Relaxed structures from a DFT study of a neutral S atom on N's site in clean InN(10-10)

They can include metastable forms and reference structures, such as a clean host or a free molecule. Learned potentials proposed many of the starting structures, and made any amorphous part.

A slab (H16In80N79S, net moment 0.7 μB), relaxed in r2SCAN+rVV10 with the first 48 atoms held:
176
Lattice="14.1508 0 0 0 11.4112 0 0 0 27.5" pbc="T T F"
H 0 5.147 6
H 3.538 5.147 6
H 7.075 5.147 6
H 10.613 5.147 6
H 0 10.852 6
H 3.538 10.852 6
H 7.075 10.852 6
H 10.613 10.852 6
H 0 2.487 6.701
H 3.538 2.487 6.701
H 7.075 2.487 6.701
H 10.613 2.487 6.701
H 0 8.193 6.701
H 3.538 8.193 6.701
H 7.075 8.193 6.701
H 10.613 8.193 6.701
In 0 0 7.658
In 3.538 0 7.658
In 7.075 0 7.658
In 10.613 0 7.658
N 0 2.165 7.658
N 3.538 2.165 7.658
N 7.075 2.165 7.658
N 10.613 2.165 7.658
In 0 5.706 7.658
In 3.538 5.706 7.658
In 7.075 5.706 7.658
In 10.613 5.706 7.658
N 0 7.87 7.658
N 3.538 7.87 7.658
N 7.075 7.87 7.658
N 10.613 7.87 7.658
In 1.769 2.853 8.68
In 5.307 2.853 8.68
In 8.844 2.853 8.68
In 12.382 2.853 8.68
N 1.769 5.018 8.68
N 5.307 5.018 8.68
N 8.844 5.018 8.68
N 12.382 5.018 8.68
In 1.769 8.558 8.68
In 5.307 8.558 8.68
In 8.844 8.558 8.68
In 12.382 8.558 8.68
N 1.769 10.723 8.68
N 5.307 10.723 8.68
N 8.844 10.723 8.68
N 12.382 10.723 8.68
N 1.768 2.141 10.703
N 5.307 2.141 10.703
N 8.845 2.141 10.703
N 12.382 2.141 10.703
In 1.768 5.672 10.721
In 5.307 5.673 10.72
In 8.845 5.672 10.721
In 12.382 5.671 10.722
N 1.768 7.846 10.703
N 5.307 7.846 10.703
N 8.845 7.846 10.703
N 12.382 7.845 10.703
In 1.768 11.377 10.719
In 5.307 11.378 10.719
In 8.845 11.377 10.719
In 12.382 11.377 10.719
In 0 2.831 11.737
In 3.537 2.831 11.736
In 7.076 2.831 11.736
In 10.614 2.831 11.737
In 0 8.535 11.738
In 3.537 8.537 11.736
In 7.076 8.537 11.736
In 10.614 8.535 11.738
N 0.001 4.994 11.76
N 3.538 4.995 11.758
N 7.075 4.995 11.758
N 10.612 4.994 11.76
N -0.001 10.698 11.754
N 3.537 10.7 11.754
N 7.076 10.7 11.754
N 10.614 10.698 11.754
N 0 2.14 13.781
N 3.537 2.141 13.78
N 7.076 2.141 13.78
N 10.613 2.14 13.781
In 0.001 5.678 13.8
In 3.538 5.682 13.795
In 7.075 5.682 13.795
In 10.612 5.678 13.8
N 0 7.844 13.783
N 3.537 7.847 13.781
N 7.076 7.847 13.781
N 10.613 7.844 13.783
In 3.535 11.386 13.791
In 7.078 11.386 13.791
In 10.616 11.383 13.792
In 14.148 11.384 13.792
In 1.768 2.833 14.793
In 5.307 2.834 14.79
In 8.846 2.833 14.793
In 12.382 2.832 14.797
N 1.775 4.996 14.83
N 5.307 4.997 14.828
N 8.838 4.996 14.83
N 12.382 4.995 14.824
In 1.768 8.539 14.796
In 5.307 8.546 14.789
In 8.845 8.539 14.797
In 12.382 8.539 14.798
N 1.767 10.701 14.814
N 5.307 10.707 14.813
N 8.846 10.701 14.814
N 12.382 10.701 14.82
N 1.769 2.146 16.848
N 5.307 2.147 16.849
N 8.844 2.146 16.848
N 12.382 2.136 16.848
N 12.382 7.842 16.85
N 5.307 7.853 16.845
In 1.763 5.675 16.876
In 5.307 5.693 16.866
In 8.85 5.675 16.876
In 12.382 5.674 16.876
N 1.771 7.841 16.852
N 8.842 7.841 16.852
In 1.757 11.385 16.862
In 5.307 11.385 16.861
In 8.856 11.385 16.862
In 12.382 11.377 16.874
In 3.537 2.849 17.822
In 7.076 2.849 17.822
In 10.617 2.849 17.83
In 14.147 2.85 17.83
In -0.001 8.556 17.831
In 3.537 8.567 17.821
In 7.076 8.567 17.821
In 10.614 8.556 17.831
N 0.001 5.005 17.9
N 3.556 5.01 17.92
N 7.057 5.01 17.92
N 10.612 5.005 17.9
N 0.001 10.711 17.892
N 3.534 10.717 17.868
N 7.079 10.717 17.868
N 10.612 10.711 17.892
N 3.503 2.126 19.914
N 7.11 2.126 19.914
N 10.616 2.121 19.92
N 14.148 2.121 19.92
N 10.615 7.829 19.923
N 14.149 7.829 19.923
N 3.55 7.856 19.93
N 7.063 7.856 19.93
In 3.42 5.72 19.963
In 7.193 5.72 19.963
In 10.642 5.677 20.014
In 14.122 5.677 20.014
In 3.498 11.366 19.969
In 7.115 11.366 19.969
In 10.62 11.378 20.009
In 14.143 11.378 20.009
In 1.742 3.005 20.71
In 8.871 3.006 20.71
In 12.382 2.991 20.704
In 1.755 8.711 20.708
In 8.858 8.711 20.708
In 12.382 8.712 20.701
In 5.307 8.77 20.713
In 5.307 2.707 20.768
N 5.307 10.815 20.914
N 1.737 5.032 20.976
N 8.876 5.032 20.976
N 12.382 5.014 20.981
N 1.762 10.736 20.96
N 8.852 10.736 20.96
N 12.382 10.736 20.961
S 5.306 5.043 21.536

A slab (H16In80N79S, net moment 0.8 μB), relaxed in r2SCAN+rVV10 with the first 48 atoms held:
176
Lattice="14.1508 0 0 0 11.4112 0 0 0 27.5" pbc="T T F"
H 0 5.147 6
H 3.538 5.147 6
H 7.075 5.147 6
H 10.613 5.147 6
H 0 10.852 6
H 3.538 10.852 6
H 7.075 10.852 6
H 10.613 10.852 6
H 0 2.487 6.701
H 3.538 2.487 6.701
H 7.075 2.487 6.701
H 10.613 2.487 6.701
H 0 8.193 6.701
H 3.538 8.193 6.701
H 7.075 8.193 6.701
H 10.613 8.193 6.701
In 0 0 7.658
In 3.538 0 7.658
In 7.075 0 7.658
In 10.613 0 7.658
N 0 2.165 7.658
N 3.538 2.165 7.658
N 7.075 2.165 7.658
N 10.613 2.165 7.658
In 0 5.706 7.658
In 3.538 5.706 7.658
In 7.075 5.706 7.658
In 10.613 5.706 7.658
N 0 7.87 7.658
N 3.538 7.87 7.658
N 7.075 7.87 7.658
N 10.613 7.87 7.658
In 1.769 2.853 8.68
In 5.307 2.853 8.68
In 8.844 2.853 8.68
In 12.382 2.853 8.68
N 1.769 5.018 8.68
N 5.307 5.018 8.68
N 8.844 5.018 8.68
N 12.382 5.018 8.68
In 1.769 8.558 8.68
In 5.307 8.558 8.68
In 8.844 8.558 8.68
In 12.382 8.558 8.68
N 1.769 10.723 8.68
N 5.307 10.723 8.68
N 8.844 10.723 8.68
N 12.382 10.723 8.68
N 1.769 2.14 10.703
N 5.306 2.14 10.703
N 8.847 2.139 10.702
N 12.38 2.139 10.702
In 1.769 5.672 10.72
In 5.306 5.672 10.72
In 8.845 5.672 10.72
In 12.381 5.672 10.72
N 1.77 7.846 10.703
N 5.306 7.846 10.703
N 8.845 7.846 10.702
N 12.382 7.846 10.702
In 1.769 11.377 10.721
In 5.307 11.377 10.721
In 8.845 11.377 10.722
In 12.382 11.377 10.722
In 3.538 2.831 11.736
In 7.078 2.83 11.732
In 10.613 2.829 11.742
In 14.148 2.83 11.732
In 0 8.537 11.735
In 3.538 8.537 11.737
In 7.076 8.537 11.735
In 10.613 8.538 11.736
N 0 4.994 11.755
N 3.538 4.994 11.757
N 7.075 4.994 11.755
N 10.613 4.992 11.755
N 0.001 10.7 11.759
N 3.538 10.701 11.76
N 7.075 10.7 11.759
N 10.613 10.701 11.761
N 3.538 2.142 13.783
N 7.081 2.136 13.774
N 10.613 2.14 13.788
N 14.145 2.136 13.774
In 3.538 5.68 13.795
In 7.077 5.682 13.792
In 10.613 5.678 13.792
In 14.149 5.682 13.792
N 0 7.847 13.778
N 3.538 7.846 13.782
N 7.076 7.847 13.778
N 10.613 7.844 13.777
In 0 11.381 13.8
In 3.538 11.386 13.799
In 7.076 11.381 13.8
In 10.613 11.384 13.803
In 1.757 2.832 14.779
In 5.319 2.832 14.779
In 8.841 2.832 14.8
In 12.385 2.832 14.8
N 1.768 4.994 14.82
N 5.307 4.994 14.82
N 8.844 4.994 14.816
N 12.382 4.994 14.816
In 1.767 8.545 14.791
In 5.308 8.545 14.791
In 8.847 8.541 14.792
In 12.379 8.541 14.792
N 1.771 10.707 14.831
N 5.305 10.707 14.831
N 8.842 10.703 14.829
N 12.384 10.703 14.829
N 1.763 2.134 16.84
N 5.313 2.134 16.84
N 8.843 7.842 16.84
N 12.383 7.842 16.84
N 1.755 7.852 16.844
N 5.32 7.852 16.844
N 8.833 2.142 16.856
N 12.393 2.142 16.856
In 1.749 5.691 16.863
In 5.326 5.691 16.863
In 8.849 5.674 16.865
In 12.378 5.674 16.865
In 1.775 11.373 16.889
In 5.3 11.373 16.889
In 8.845 11.383 16.884
In 12.381 11.383 16.884
In 3.538 2.912 17.696
In 10.613 2.863 17.807
In 3.538 8.525 17.819
In 10.613 8.541 17.828
In 7.087 8.588 17.818
In 14.139 8.588 17.818
In 0.009 2.833 17.857
In 7.066 2.833 17.857
N 3.538 5.03 17.88
N 7.077 4.987 17.882
N 10.613 5.016 17.901
N 14.149 4.987 17.882
N 0.004 10.74 17.916
N 3.538 10.685 17.91
N 7.072 10.74 17.916
N 10.613 10.696 17.888
N 10.613 2.096 19.874
In 7.163 5.717 19.949
In 14.063 5.717 19.949
N 3.538 7.798 19.902
N 7.148 7.839 19.883
N 10.613 7.828 19.929
N 14.078 7.839 19.883
N 7.085 2.113 19.973
N 14.141 2.113 19.973
In 3.538 5.644 19.99
In 10.613 5.676 20.026
In 10.613 11.366 19.996
In 3.538 11.04 20.078
In 0.034 11.351 20.055
In 7.041 11.351 20.055
S 3.538 2.142 20.178
In 8.897 2.966 20.698
In 12.33 2.965 20.699
In 1.724 8.527 20.738
In 5.351 8.528 20.738
In 8.87 8.74 20.714
In 12.356 8.74 20.714
In 1.44 3.227 20.989
In 5.635 3.228 20.988
N 8.851 4.99 20.966
N 12.375 4.99 20.966
N 1.719 5.234 20.993
N 5.356 5.235 20.993
N 1.737 10.563 21.005
N 5.338 10.563 21.006
N 8.846 10.763 20.972
N 12.38 10.763 20.972

A slab (H16In80N79S, net moment 1 μB), relaxed in r2SCAN+rVV10 with the first 48 atoms held:
176
Lattice="14.1508 0 0 0 11.4112 0 0 0 27.5" pbc="T T F"
H 0 5.147 6
H 3.538 5.147 6
H 7.075 5.147 6
H 10.613 5.147 6
H 0 10.852 6
H 3.538 10.852 6
H 7.075 10.852 6
H 10.613 10.852 6
H 0 2.487 6.701
H 3.538 2.487 6.701
H 7.075 2.487 6.701
H 10.613 2.487 6.701
H 0 8.193 6.701
H 3.538 8.193 6.701
H 7.075 8.193 6.701
H 10.613 8.193 6.701
In 0 0 7.658
In 3.538 0 7.658
In 7.075 0 7.658
In 10.613 0 7.658
N 0 2.165 7.658
N 3.538 2.165 7.658
N 7.075 2.165 7.658
N 10.613 2.165 7.658
In 0 5.706 7.658
In 3.538 5.706 7.658
In 7.075 5.706 7.658
In 10.613 5.706 7.658
N 0 7.87 7.658
N 3.538 7.87 7.658
N 7.075 7.87 7.658
N 10.613 7.87 7.658
In 1.769 2.853 8.68
In 5.307 2.853 8.68
In 8.844 2.853 8.68
In 12.382 2.853 8.68
N 1.769 5.018 8.68
N 5.307 5.018 8.68
N 8.844 5.018 8.68
N 12.382 5.018 8.68
In 1.769 8.558 8.68
In 5.307 8.558 8.68
In 8.844 8.558 8.68
In 12.382 8.558 8.68
N 1.769 10.723 8.68
N 5.307 10.723 8.68
N 8.844 10.723 8.68
N 12.382 10.723 8.68
N 1.769 2.14 10.702
N 5.307 2.14 10.703
N 8.847 2.14 10.703
N 12.38 2.139 10.702
In 1.769 5.672 10.72
In 5.306 5.672 10.72
In 8.845 5.671 10.72
In 12.381 5.672 10.72
N 1.769 7.846 10.702
N 5.306 7.846 10.702
N 8.844 7.846 10.702
N 12.381 7.846 10.701
In 1.768 11.377 10.722
In 5.306 11.377 10.722
In 8.845 11.377 10.722
In 12.382 11.377 10.722
In 3.537 2.83 11.737
In 7.078 2.83 11.734
In 10.615 2.828 11.745
In 14.148 2.83 11.734
In 0 8.537 11.735
In 3.537 8.537 11.737
In 7.076 8.537 11.735
In 10.613 8.538 11.736
N 0 4.993 11.752
N 3.538 4.993 11.754
N 7.075 4.993 11.753
N 10.612 4.991 11.752
N 0 10.7 11.758
N 3.538 10.7 11.759
N 7.075 10.7 11.758
N 10.614 10.702 11.761
N 3.536 2.141 13.782
N 7.081 2.136 13.776
N 10.619 2.14 13.79
N 14.144 2.135 13.772
In 3.537 5.677 13.793
In 7.076 5.679 13.791
In 10.614 5.676 13.791
In 14.148 5.679 13.791
N -0.001 7.846 13.775
N 3.537 7.844 13.779
N 7.076 7.846 13.776
N 10.613 7.843 13.774
In 0 11.38 13.802
In 3.536 11.385 13.8
In 7.075 11.381 13.8
In 10.617 11.384 13.805
In 1.754 2.83 14.784
In 5.314 2.83 14.783
In 8.845 2.831 14.798
In 12.392 2.829 14.814
N 1.768 4.993 14.812
N 5.307 4.992 14.815
N 8.843 4.993 14.812
N 12.38 4.992 14.81
In 1.767 8.542 14.791
In 5.307 8.543 14.789
In 8.847 8.539 14.79
In 12.38 8.541 14.792
N 1.771 10.703 14.829
N 5.304 10.705 14.829
N 8.844 10.702 14.824
N 12.385 10.704 14.832
N 1.761 2.125 16.831
N 5.306 2.13 16.842
N 1.754 7.847 16.838
N 5.318 7.846 16.837
N 8.844 7.839 16.835
N 12.383 7.838 16.833
N 8.842 2.138 16.852
N 12.411 2.144 16.866
In 1.748 5.684 16.859
In 5.319 5.683 16.862
In 8.848 5.669 16.863
In 12.38 5.668 16.862
In 1.773 11.367 16.892
In 5.295 11.369 16.89
In 8.849 11.379 16.881
In 12.391 11.387 16.892
In 3.523 2.899 17.715
In 7.07 2.83 17.838
In 10.626 2.857 17.809
In 3.535 8.52 17.818
In 10.616 8.539 17.82
In 7.084 8.577 17.81
In 14.14 8.585 17.819
In 0.036 2.823 17.91
N 3.535 5.021 17.866
N 7.076 4.983 17.875
N 10.611 5.011 17.891
N 14.147 4.976 17.859
N 0.006 10.737 17.926
N 3.537 10.68 17.909
N 7.073 10.729 17.903
N 10.616 10.694 17.884
N 7.092 2.1 19.949
N 10.608 2.094 19.877
In 14.073 5.665 19.937
N 3.55 7.766 19.884
N 7.135 7.83 19.878
N 10.613 7.825 19.917
N 14.064 7.801 19.859
N 0.032 2.143 19.999
In 3.505 5.603 19.991
In 7.137 5.703 19.954
In 10.614 5.671 20.02
In 7.045 11.342 20.04
In 10.616 11.364 19.996
In 3.518 11.06 20.083
In 0.049 11.382 20.078
S 3.424 2.157 20.173
In 12.352 2.945 20.692
In 8.889 2.978 20.674
In 1.72 8.464 20.718
In 5.336 8.547 20.706
In 8.867 8.729 20.69
In 12.37 8.737 20.685
In 5.56 3.165 20.879
N 12.364 4.974 20.949
N 8.842 4.997 20.952
N 1.702 5.24 20.985
N 5.338 5.173 20.963
N 1.731 10.501 20.984
N 5.332 10.577 20.99
N 8.844 10.749 20.959
N 12.384 10.756 20.96
In 1.365 3.218 21.394

A slab (H16In80N79S, net moment 0.1 μB), relaxed in r2SCAN+rVV10 with the first 48 atoms held:
176
Lattice="14.1508 0 0 0 11.4112 0 0 0 27.5" pbc="T T F"
H 0 5.147 6
H 3.538 5.147 6
H 7.075 5.147 6
H 10.613 5.147 6
H 0 10.852 6
H 3.538 10.852 6
H 7.075 10.852 6
H 10.613 10.852 6
H 0 2.487 6.701
H 3.538 2.487 6.701
H 7.075 2.487 6.701
H 10.613 2.487 6.701
H 0 8.193 6.701
H 3.538 8.193 6.701
H 7.075 8.193 6.701
H 10.613 8.193 6.701
In 0 0 7.658
In 3.538 0 7.658
In 7.075 0 7.658
In 10.613 0 7.658
N 0 2.165 7.658
N 3.538 2.165 7.658
N 7.075 2.165 7.658
N 10.613 2.165 7.658
In 0 5.706 7.658
In 3.538 5.706 7.658
In 7.075 5.706 7.658
In 10.613 5.706 7.658
N 0 7.87 7.658
N 3.538 7.87 7.658
N 7.075 7.87 7.658
N 10.613 7.87 7.658
In 1.769 2.853 8.68
In 5.307 2.853 8.68
In 8.844 2.853 8.68
In 12.382 2.853 8.68
N 1.769 5.018 8.68
N 5.307 5.018 8.68
N 8.844 5.018 8.68
N 12.382 5.018 8.68
In 1.769 8.558 8.68
In 5.307 8.558 8.68
In 8.844 8.558 8.68
In 12.382 8.558 8.68
N 1.769 10.723 8.68
N 5.307 10.723 8.68
N 8.844 10.723 8.68
N 12.382 10.723 8.68
N 1.746 2.131 10.693
N 5.306 2.142 10.704
N 8.866 2.132 10.693
N 12.382 2.14 10.705
In 1.762 5.676 10.719
In 5.306 5.672 10.722
In 8.851 5.676 10.719
In 12.382 5.671 10.722
N 1.766 7.849 10.704
N 5.306 7.847 10.706
N 8.848 7.849 10.704
N 12.382 7.846 10.704
In 1.762 11.369 10.723
In 5.307 11.376 10.721
In 8.851 11.369 10.723
In 12.382 11.376 10.723
In 3.51 2.828 11.697
In 7.103 2.828 11.697
In 10.62 2.831 11.749
In 14.143 2.83 11.749
In 3.534 8.542 11.735
In 7.079 8.542 11.734
In 10.617 8.534 11.747
In 14.147 8.535 11.746
N 0 4.994 11.764
N 3.534 4.991 11.756
N 7.078 4.991 11.756
N 10.614 4.995 11.763
N 3.537 10.705 11.761
N 7.076 10.704 11.761
N 10.615 10.698 11.767
N 14.148 10.698 11.767
N 3.508 2.133 13.745
N 7.105 2.134 13.745
N 0 2.14 13.793
N 10.613 2.14 13.792
In 3.504 5.697 13.789
In 7.108 5.697 13.789
In 10.62 5.676 13.806
In 14.144 5.676 13.806
N 10.614 7.843 13.79
N 14.149 7.843 13.79
N 3.517 7.85 13.778
N 7.096 7.85 13.778
In 3.54 11.371 13.806
In 7.073 11.371 13.807
In 10.617 11.384 13.808
In 14.147 11.384 13.808
In 5.306 2.944 14.525
In 1.763 2.828 14.82
In 8.85 2.828 14.82
In 12.382 2.83 14.815
N 1.765 4.987 14.835
N 8.848 4.987 14.835
N 12.382 4.993 14.841
N 5.306 5.057 14.809
In 5.306 8.47 14.787
In 12.382 8.533 14.815
In 1.758 8.551 14.811
In 8.854 8.55 14.811
N 5.306 10.638 14.805
N 1.771 10.714 14.838
N 8.842 10.714 14.838
N 12.382 10.696 14.834
N 1.72 2.126 16.873
S 5.307 2.114 16.889
N 8.894 2.126 16.874
N 12.382 2.119 16.859
In 5.307 5.648 16.904
In 1.731 5.687 16.881
In 8.882 5.687 16.881
In 12.382 5.671 16.899
N 1.742 7.841 16.852
N 5.307 7.839 16.874
N 8.871 7.841 16.853
N 12.382 7.838 16.866
In 5.307 11.013 16.91
In 1.767 11.36 16.904
In 8.846 11.361 16.904
In 12.382 11.363 16.894
In 10.656 2.836 17.882
In 14.109 2.836 17.882
N 10.62 4.99 17.924
N 14.144 4.99 17.923
N 3.509 5.078 17.942
N 7.105 5.078 17.943
In 3.502 8.461 17.89
In 7.112 8.461 17.89
In 10.624 8.555 17.866
In 14.14 8.554 17.865
N 3.5 10.626 17.939
N 7.113 10.625 17.94
N 10.616 10.708 17.92
N 14.148 10.708 17.92
In 3.275 2.968 18.032
In 7.339 2.968 18.033
N 0.004 7.816 19.947
N 10.609 7.816 19.947
N 3.488 2.119 20.021
N 7.127 2.119 20.022
N 10.622 2.111 19.972
N 14.143 2.111 19.972
In 10.618 5.662 20.042
In 14.147 5.662 20.043
N 3.535 7.82 19.994
N 7.079 7.82 19.994
In 3.52 11.366 20.041
In 7.094 11.366 20.042
In 10.622 11.364 20.045
In 14.142 11.364 20.045
In 3.533 5.674 20.104
In 7.08 5.674 20.105
In 5.307 2.956 20.741
In 5.307 8.724 20.73
In 12.382 8.68 20.736
In 12.382 2.988 20.767
In 1.756 8.701 20.753
In 8.858 8.7 20.754
In 1.718 2.974 20.855
In 8.896 2.976 20.855
N 1.755 5.009 21
N 5.306 4.981 20.982
N 8.859 5.01 20.999
N 12.382 5.018 20.987
N 1.759 10.728 20.993
N 8.854 10.727 20.993
N 12.382 10.705 20.986
N 5.306 10.752 20.959

A slab (H16In80N79S, net moment 0.6 μB), relaxed in r2SCAN+rVV10 with the first 48 atoms held:
176
Lattice="14.1508 0 0 0 11.4112 0 0 0 27.5" pbc="T T F"
H 0 5.147 6
H 3.538 5.147 6
H 7.075 5.147 6
H 10.613 5.147 6
H 0 10.852 6
H 3.538 10.852 6
H 7.075 10.852 6
H 10.613 10.852 6
H 0 2.487 6.701
H 3.538 2.487 6.701
H 7.075 2.487 6.701
H 10.613 2.487 6.701
H 0 8.193 6.701
H 3.538 8.193 6.701
H 7.075 8.193 6.701
H 10.613 8.193 6.701
In 0 0 7.658
In 3.538 0 7.658
In 7.075 0 7.658
In 10.613 0 7.658
N 0 2.165 7.658
N 3.538 2.165 7.658
N 7.075 2.165 7.658
N 10.613 2.165 7.658
In 0 5.706 7.658
In 3.538 5.706 7.658
In 7.075 5.706 7.658
In 10.613 5.706 7.658
N 0 7.87 7.658
N 3.538 7.87 7.658
N 7.075 7.87 7.658
N 10.613 7.87 7.658
In 1.769 2.853 8.68
In 5.307 2.853 8.68
In 8.844 2.853 8.68
In 12.382 2.853 8.68
N 1.769 5.018 8.68
N 5.307 5.018 8.68
N 8.844 5.018 8.68
N 12.382 5.018 8.68
In 1.769 8.558 8.68
In 5.307 8.558 8.68
In 8.844 8.558 8.68
In 12.382 8.558 8.68
N 1.769 10.723 8.68
N 5.307 10.723 8.68
N 8.844 10.723 8.68
N 12.382 10.723 8.68
N 1.768 2.141 10.703
N 5.307 2.141 10.703
N 8.845 2.141 10.703
N 12.382 2.141 10.703
In 1.769 5.672 10.721
In 5.307 5.673 10.72
In 8.845 5.672 10.721
In 12.382 5.671 10.722
N 1.768 7.846 10.703
N 5.307 7.846 10.703
N 8.845 7.846 10.703
N 12.382 7.845 10.703
In 1.768 11.377 10.719
In 5.307 11.378 10.719
In 8.845 11.377 10.719
In 12.382 11.377 10.719
In 0 2.831 11.737
In 3.537 2.831 11.736
In 7.076 2.831 11.736
In 10.613 2.831 11.737
In 0 8.535 11.738
In 3.537 8.537 11.736
In 7.076 8.537 11.736
In 10.614 8.535 11.738
N 0.001 4.994 11.76
N 3.538 4.995 11.758
N 7.075 4.995 11.758
N 10.612 4.994 11.76
N -0.001 10.698 11.754
N 3.537 10.7 11.754
N 7.076 10.7 11.754
N 10.614 10.698 11.754
N 0 2.14 13.78
N 3.537 2.141 13.78
N 7.076 2.141 13.78
N 10.613 2.14 13.78
In 0.001 5.678 13.8
In 3.538 5.682 13.795
In 7.075 5.682 13.795
In 10.612 5.678 13.8
N 0.001 7.844 13.783
N 3.537 7.847 13.781
N 7.076 7.847 13.781
N 10.613 7.844 13.783
In 3.535 11.385 13.791
In 7.078 11.385 13.791
In 10.616 11.383 13.792
In 14.148 11.383 13.792
In 1.767 2.833 14.793
In 5.306 2.834 14.791
In 8.846 2.833 14.793
In 12.382 2.832 14.797
N 1.775 4.996 14.83
N 5.306 4.997 14.828
N 8.838 4.996 14.83
N 12.382 4.995 14.824
In 1.768 8.539 14.797
In 5.307 8.546 14.789
In 8.845 8.539 14.797
In 12.382 8.538 14.798
N 1.767 10.701 14.814
N 5.307 10.707 14.813
N 8.846 10.701 14.814
N 12.382 10.7 14.82
N 1.769 2.146 16.848
N 5.306 2.147 16.85
N 8.844 2.145 16.848
N 12.382 2.136 16.847
N 12.382 7.842 16.849
N 5.307 7.853 16.845
In 1.763 5.675 16.876
In 5.306 5.692 16.866
In 8.85 5.675 16.876
In 12.382 5.674 16.876
N 1.772 7.84 16.852
N 8.842 7.841 16.852
In 1.757 11.385 16.862
In 5.307 11.385 16.861
In 8.856 11.384 16.862
In 12.382 11.377 16.874
In 3.537 2.849 17.822
In 7.076 2.849 17.822
In 10.617 2.849 17.83
In 14.147 2.85 17.83
In -0.001 8.556 17.831
In 3.537 8.566 17.821
In 7.076 8.566 17.821
In 10.614 8.557 17.831
N 0.001 5.005 17.9
N 3.556 5.01 17.92
N 7.057 5.01 17.92
N 10.612 5.005 17.9
N 0.001 10.711 17.892
N 3.534 10.716 17.868
N 7.079 10.717 17.868
N 10.612 10.711 17.892
N 3.502 2.126 19.914
N 7.111 2.126 19.913
N 10.616 2.12 19.92
N 14.147 2.121 19.92
N 10.616 7.828 19.922
N 14.149 7.828 19.923
N 3.551 7.856 19.931
N 7.063 7.856 19.93
In 3.42 5.721 19.964
In 7.192 5.72 19.963
In 10.642 5.677 20.014
In 14.122 5.677 20.015
In 3.498 11.366 19.968
In 7.116 11.366 19.968
In 10.621 11.378 20.009
In 14.143 11.378 20.009
In 1.741 3.006 20.71
In 8.872 3.007 20.71
In 12.382 2.991 20.705
In 1.755 8.711 20.709
In 8.859 8.711 20.708
In 12.382 8.711 20.701
In 5.307 8.772 20.712
In 5.307 2.707 20.764
N 5.307 10.817 20.913
N 1.737 5.032 20.978
N 8.876 5.033 20.977
N 12.382 5.014 20.982
N 1.762 10.737 20.959
N 8.852 10.736 20.96
N 12.382 10.736 20.961
S 5.306 5.04 21.537
